Simulation summary

PET-MAD-S 1.6 (machine-learned potential) predicts that orthorhombic TaWMoN3 [No. 38] has a bulk modulus of 284 GPa.
SevenNet-l3i5 (machine-learned potential) gives orthorhombic CuZnSe2 [No. 26] a bulk modulus of 64 GPa.
SevenNet-l3i5 (machine-learned potential) predicts that trigonal Co4Rh3Al7 [No. 156] has a bulk modulus of 147 GPa.
SevenNet-0 (machine-learned potential) predicts that rhombohedral Ag3AsO3 [No. 161] has a bulk modulus of 65 GPa.
PET-OMat-S (machine-learned potential) predicts that orthorhombic CoNiRu [No. 44] has a bulk modulus of 204 GPa.
PET-OMat-S (machine-learned potential) predicts that monoclinic Sc2InAl2N5 [No. 12] has a bulk modulus of 203 GPa.
MACE-MPA-0 (machine-learned potential) gives tetragonal RuNiAl2 [No. 123] a bulk modulus of 176 GPa.
GGA-PBE gives tetragonal niobium digermanide [No. 139] a bulk modulus of 139 GPa.
PET-OMat-S (machine-learned potential) predicts that Rb2InScSe4 [I-42m] has a bulk modulus of 19 GPa.
GGA-PBE gives tetragonal ScIn2AlN4 [No. 111] a bulk modulus of 142 GPa.
PET-OMat-S (machine-learned potential) gives orthorhombic PbGe9 [No. 44] a bulk modulus of 51 GPa.
PET-OMat-S (machine-learned potential) predicts that Cr4VN5 [R-3m] has a bulk modulus of 230 GPa.
SevenNet-l3i5 (machine-learned potential) gives rhombohedral zinc tin diarsenide [No. 160] a bulk modulus of 49 GPa.
PET-OMat-S (machine-learned potential) predicts that Hf2ZrVN4 [Cmmm] has a bulk modulus of 249 GPa.
MACE-MPA-0 (machine-learned potential) predicts that Hf2VN3 [P2/m] has a bulk modulus of 240 GPa.
PET-MAD-S 1.6 (machine-learned potential) predicts that trigonal GaAlSb2 [No. 156] has a bulk modulus of 51 GPa.